Calculated properties

compound, space group, case, method, remark, result
a free-standing (001) film of 4 cation layers cut from polar orthorhombic (Pca21) HfO2, -, "polar axis c, with 2 × (O replaced by 2 F) on each face per 26 Å² cell, faces named by its polarization as cut", r²SCAN+rVV10, "not checked against measurements; the film left that phase as it relaxed, and what it became depends on the search", mean cation Bader charge in cation layer 1 (counted from the polarization's positive face) 2.75 e; mean cation Bader charge in cation layer 2 (counted from the polarization's positive face) 2.65 e; mean cation Bader charge in cation layer 3 (counted from the polarization's positive face) 2.65 e; mean cation Bader charge in cation layer 4 (counted from the polarization's positive face) 2.75 e
the gas-phase reaction Al(CH3)3 + SiH3OH → Al(OSiH3)(CH3)2 + CH4, -, "second reactant: a molecular model of a lone silanol, in its smallest model; surface modeled: silica", CCSD(T)//ωB97X-D3(BJ), not checked against measurements, reaction enthalpy at 298 K -173.9 kJ/mol
amorphous In-Ga-Zn oxide (In:Ga:Zn = 1:2:1), -, "Ga atom (neighbours O at 1.84, 1.85 and 1.91 Å; nearest metal Zn at 2.71 Å; 1.87 Å from the defect) with the most spin in its sphere at an O vacancy (charge +1; the missing O was bonded to 2 In and 1 Ga; nearest metals Ga at 1.9 Å, In at 2.2 Å, In at 2.3 Å, Zn at 2.9 Å and In at 3.7 Å)", LAK on r²SCAN geometries, a learned potential made the glass; this form is never the stable one in HSE06, net s spin on the atom (in its PAW sphere) 0.085 electrons; net p spin on the atom (in its PAW sphere) 0.085 electrons; net d spin on the atom (in its PAW sphere) 0.005 electrons
6-cation-layer free-standing (101̄0) slab of hexagonal wurtzite GaN (P63mc), -, "(2×1) surface cell of 33 Å², 1 NH₃ adsorbed per side", one-shot HSE06 on r²SCAN+rVV10 orbitals and geometries, not checked against measurements, "surface energy (mean of both faces, relative to the crystal and free NH3 at 0 K) 0.8 J/m2; energy relative to the bulk wurtzite (P63mc) phase and free NH3 at 0 K 144.3 meV per cation; energy change from the bare film (per NH3 taken up, negative if favorable) -1.963 eV"
the aqueous cleavage of the Si-N bond of Si(SiH3)(NH2)2-NHSiH3 (a cluster model of silicon-rich nitride) by H3PO4, -, "3 further explicit waters, etchant at 1 mol/L, associative path", ωB97M-V/SMD//B3LYP-D4, this method missed its lab check, Gibbs energy of the product complex relative to the separated reactants (25 °C) -30.8 kJ/mol
gas-phase dissociative electron attachment e⁻ + SeH(OiPr) → Se(OiPr) + H⁻, -, -, B2GP-PLYP-D3(BJ)//ωB97X-D3(BJ), not checked against measurements, thermochemical threshold energy at 0 K 2.31 eV
α-quartz silicon dioxide, "P3₂21, no. 154", "interstitial F paired with a substitutional As impurity at the Si site (Fᵢ–As_Si), charge -1, spin 1/2, about C1 symmetry, nucleus: Si with 4 O at 1.60 to 1.63 Å, 3.07 Å from the atom with the most spin", PBEsol on HSE06 geometries, this charge is never the stable one; the isotropic part lacks core polarization, isotropic ²⁹Si hyperfine coupling a -10.8 MHz; axial ²⁹Si hyperfine coupling b (A∥ = a + 2b) -1.83 MHz
the reaction SiHCl3* → SiCl3* + H* on Ni(111), -, -, harmonic transition-state theory on r²SCAN+rVV10//rev-vdW-DF2, "the same calculation in rev-vdW-DF2 missed its lab check on barriers; the path may rise further; it probably has a faster way to split; only an estimate, as no saddle converged; further bonds break past the saddle", "log10 of the forward rate constant in s⁻¹ (200 °C) 8.9; log10 of the forward rate constant in s⁻¹ (300 °C) 9.4; log10 of the forward rate constant in s⁻¹ (400 °C) 9.9; log10 of the backward rate constant in s⁻¹ (300 °C, per site at unit coverages) -4.7; log10 of the reaction probability per collision from the gas (300 °C) -2.0"
silicon, "Fd3̄m, no. 227", "ordered Sn-for-Si substitution (1 per 8 Si sites), charge-neutral Si₇Sn cell with P4̄3m symmetry, sheared on the (111) plane in the [112̄] direction, remaining stresses relaxed to zero", HSE06 on r²SCAN geometries, on a coarse k-mesh that may miss the band edges, "band gap (from the highest filled to the lowest empty level, so zero if the guest adds carriers, at r2SCAN's highest stress) 0.00 eV"
decomposition of surface-bound CH₃NC(CH₂)NCH₂ to surface-bound CH₃NC(CH₂)N and CH₂ on silicon-terminated NiSi₂(111), -, -, r²SCAN+rVV10//rev-vdW-DF2, not checked against measurements, reaction energy (each species adsorbed separately) 0.17 eV
amorphous indium gallium zinc oxide with an atomic ratio of In:Ga:Zn = 5:1:6, -, "In atom (neighbours O at 2.04, 2.12, 2.17, 2.21 and 2.25 Å; nearest metal In at 3.13 Å; 3.01 Å from the defect) at an O vacancy holding one H (charge 0; as H on metal; the missing O was bonded to 3 In and 1 Ga; nearest metals In at 2.2 Å, Ga at 2.5 Å, In at 2.7 Å, In at 2.9 Å and Zn at 3.4 Å)", HSE06 on r²SCAN geometries, a learned potential made the glass; it may ionize in a larger cell; this form is never the stable one in HSE06, net s spin on the atom (in its PAW sphere) 0.003 electrons; net p spin on the atom (in its PAW sphere) 0.002 electrons; net d spin on the atom (in its PAW sphere) 0.001 electrons
otherwise H-passivated 4H-SiC(0001̄) surface with bilayer-high steps, -, "reaction GeH4(g) → GeH3* + H* (dissociative adsorption; GeH3 goes to the C atom and H to the Si atom) at an atom of a step's edge and a top atom bonded to it (bare Si and bare C), in-plane supercell area 2.62 nm²", r²SCAN+rVV10, -, Ge-C distance at the transition state (a bond that the reaction forms) 2.71 Å; H-Si distance at the transition state (a bond that the reaction forms) 1.69 Å; Ge-H distance at the transition state (a bond that the reaction breaks) 1.72 Å; lower bound on the transition state's imaginary frequency 199 cm-1
(Re_WV_Se) pair in suspended monolayer 2H-WSe₂, -, -, r²SCAN+rVV10, -, most stable charge with Fermi level in mid gap 0.00 e
the gas-phase dissociation AlBr2 → AlBr + Br, -, -, ωB97M-V//ωB97X-D3(BJ), not checked against measurements, bond dissociation energy at 0 K 2.13 eV
amorphous InGaZnO4 of low density (5.24 g/cm³), -, "8 O atoms (those within 4 Å of the defect) at an O vacancy holding one H (charge -1; as H on metal; the missing O was bonded to 2 Ga and 1 Zn; nearest metals Ga at 1.8 Å, Zn at 2.0 Å, Ga at 2.8 Å, Zn at 3.1 Å and Zn at 3.6 Å)", DFT (r2SCAN), "not checked against measurements; a learned potential made the glass; it may ionize in a larger cell; metals trap two of the electrons, and in HSE06 such forms are almost never as stable as charge +1; without the cell's charged background, about 0.2 eV higher per unit of positive charge", mean initial-state O 1s binding-energy shift (relative to the same atoms without the defect) 0.00 eV
amorphous indium gallium zinc oxide with an atomic ratio of In:Ga:Zn = 10:1:1, -, "O atom (bonded to 2 In and 2 Zn; 3.49 Å from the defect) at an O vacancy holding one H (charge +1; as H on metal; the missing O was bonded to 3 In and 1 Zn; nearest metals In at 2.1 Å, In at 2.2 Å, Zn at 2.4 Å, In at 2.8 Å and In at 3.4 Å)", HSE06 on r²SCAN geometries, such values missed their lab check; a learned potential made the glass, quadrupole coupling C_Q of ¹⁷O 1.98 MHz